According to r²SCAN+rVV10, a Br atom (bonded to H, and to Zr of the surface) of intact adsorbed HBr on hydroxylated monoclinic ZrO2(-111), with 4.5 bridging OH per nm² (coverage 0.75 per nm²) (remark: at best metastable, as a reacted form is lower) has a bond length Br-H of 1.42 Å, a bond length Br-Zr (to the surface) of 3.11 Å and a height above the adsorbate-free surface's top heavy atom of 1.4 Å.
At the r²SCAN+rVV10 level, a Br atom (bonded to H, and to Al of the surface; donating an H bond to F) of intact adsorbed HBr on AlN(0001) surface with three F atoms per four surface Al atoms (coverage 1.00 per nm²) (remark: the slab has an unscreened polarization field; at best metastable, as a reacted form is lower; a bond of the surface opens) shows a bond length Br-H of 1.50 Å, a bond length Br-Al (to the surface) of 2.46 Å, a hydrogen-bond length from H to its acceptor (donated to F) of 1.54 Å and a height above the adsorbate-free surface's top heavy atom of 0.7 Å.